Compound & Theory & Remark & Lowest-barrier direction's hop activation energy [eV] & Hopping barrier in the direction with the second-lowest diffusion barrier [eV] & Adatom–substrate atom exchange barrier [eV] \\
\hline
one adsorbed Ge atom on an Cu(110) substrate & RPBE & the same calculation in r2SCAN+rVV10 missed its lab check on barriers & 0.270 & 1.185 & 0.327 \\